Simulation summary

1. YFe4Si2 (P42/mnm), (100) surface, 3.5 Å film: PET-OMat-S (machine-learned potential) surface energy σ 2.1 J/m2
2. Sc4IrCu2Zn (R-3m), (10-10) surface, 4.0 Å film: DFT (PBEsol) surface energy σ 1.6 J/m2
3. (010)-oriented NiPTa surface (Pnma), 7.1 Å thin film: r²SCAN+rVV10 surface energy σ 2.6 J/m2
4. (001)-oriented CuMoO₄-III surface, 17.4 Å thin film: hybrid DFT (HSE06) (remark: not the ground state) surface energy σ 0.3 J/m2
5. (110)-oriented Al₃CoPd₂ surface (P4/mmm), 8.2 Å thin film: PET-OMat-S (machine-learned potential) surface energy σ 1.4 J/m2
6. CdHg4SSe4 (I-4m2), (100) surface, 6.4 Å film: PET-OMat-S (machine-learned potential) surface energy σ 0.2 J/m2
7. (110)-oriented wolframite-type NbO₄Sc surface (P2/c), 3.7 Å thin film: HSE12s (remark: doubtful: it includes the strain energy of another functional's geometry) surface energy σ 1.2 J/m2
8. (001)-oriented Ru₆SbTi₅ surface (Immm), 6.5 Å thin film: SevenNet-l3i5 (machine-learned potential) surface energy σ 2.4 J/m2
9. (110)-oriented MoTi₅Zn₄ surface (P4/mmm), 8.9 Å thin film: DFT (PBEsol) surface energy σ 2.1 J/m2
10. V2CGe (P63/mmc), (11-20) surface, 5.9 Å film: HSEsol (remark: doubtful: it includes the strain energy of another functional's geometry) surface energy σ 2.8 J/m2
11. (001)-oriented MgRh₂Si surface (Cmcm), 7.0 Å thin film: hybrid DFT (HSE06) (remark: doubtful: it includes the strain energy of another functional's geometry) surface energy σ 1.9 J/m2
12. (10-11)-oriented Al₃Ga₂ surface (R-3m), 5.0 Å thin film: DFT (PBEsol) surface energy σ 0.8 J/m2
13. (11-20)-oriented C₄MoNbTi₂ surface (R-3m), 4.6 Å thin film: DFT (PBEsol) surface energy σ 3.6 J/m2
14. (11-20)-oriented AsI₆MnTl surface (P312), 14.6 Å thin film: DFT (PBEsol) surface energy σ 0.1 J/m2
15. Rh3Ga (Pm-3m), (311) surface, 11.4 Å film: hybrid DFT (HSE06) (remark: doubtful: it includes the strain energy of another functional's geometry) surface energy σ 2.0 J/m2
16. (110)-oriented Ir₃Pt surface (P4/mmm), 5.8 Å thin film: PET-MAD-S 1.6 (machine-learned potential) surface energy σ 2.7 J/m2
17. (001)-oriented Ag₈Al surface (I4/mmm), 8.1 Å thin film: DFT (PBEsol) surface energy σ 1.2 J/m2
18. PdNiF6 (R-3), (11-20) surface, 7.4 Å film: DFT (r2SCAN) surface energy σ 0.9 J/m2
19. RbTiSe2 (C2/c), (001) surface, 5.5 Å film: r²SCAN+rVV10 (remark: doubtful: it includes the strain energy of another functional's geometry) surface energy σ 0.7 J/m2
20. (11-20)-oriented BiBr₆CsGe surface (P312), 7.3 Å thin film: PET-MAD-S 1.6 (machine-learned potential) surface energy σ 0.1 J/m2
21. (010)-oriented CsFH₂Na₂ surface (Immm), 4.6 Å thin film: DFT (r2SCAN) surface energy σ 0.2 J/m2
22. (100)-oriented AgAl surface (P4/nmm), 8.6 Å thin film: DFT (r2SCAN) surface energy σ 1.1 J/m2
23. (10-10)-oriented Al₄Ir₂LaPd surface (R-3m), 4.9 Å thin film: DFT (PBEsol) surface energy σ 1.5 J/m2
24. (110)-oriented MoTa surface (I4/mmm), 11.2 Å thin film: r²SCAN+SOC (remark: doubtful: it includes the strain energy of another functional's geometry) surface energy σ 3.5 J/m2
25. (110)-oriented Al₄Ir₂NiPt surface (P4mm), 4.2 Å thin film: r²SCAN+rVV10 surface energy σ 2.2 J/m2
26. (100)-oriented AcNaPb₂S₄ surface (I4/mmm), 8.9 Å thin film: HSEsol (remark: doubtful: it includes the strain energy of another functional's geometry) surface energy σ 0.4 J/m2
27. SrSc4Zn5 (P4/mmm), (110) surface, 9.6 Å film: SevenNet-0 (machine-learned potential) surface energy σ 0.8 J/m2
28. (11-20)-oriented Co₂CuNi surface (R3m), 4.9 Å thin film: DFT (PBEsol) surface energy σ 2.6 J/m2
29. (10-10)-oriented NTi₂Zn MAX phase surface, 7.8 Å thin film: DFT (r2SCAN) surface energy σ 2.3 J/m2
30. (110)-oriented Al₂CuNi₂Pt surface (P4mm), 8.2 Å thin film: WC (remark: doubtful: it includes the strain energy of another functional's geometry) surface energy σ 1.9 J/m2
31. (110)-oriented IrLiSbSc surface (F-43m), 4.5 Å thin film: DFT (r2SCAN) surface energy σ 1.2 J/m2
32. (11-20)-oriented Ni₃PdPt₂ surface (P3m1), 6.7 Å thin film: PET-OMat-S (machine-learned potential) surface energy σ 2.0 J/m2